Task: estimate the r2SCAN on r2SCAN+rVV10 geometries result for a Si atom (bonded to H and N, and to 2 Ni of the surface) of intact adsorbed SiH3(NMe2) on bare NiAl(110) (coverage 1.08 per nm²).
Answer: net Bader charge of the silicon atom in the ground state 1.98 e, Si Bader charge (core-hole state, incl. hole charge) 0.89 e and increase in the adsorbate's Bader electron population with the core hole (an overestimate of the charge transfer) 1.60

Task: estimate the ωB97M-V/SMD//B3LYP-D4 with no outer waters result for the aqueous half-reaction [MoO3F(H2O)]⁻ + H⁺ + e⁻ ⇌ [MoOF(OH)3]⁻ (remark: this method missed its lab check; the method's mean absolute error on like measurements is 0.49 V).
Answer: standard half-cell reduction potential versus SHE 0.26 V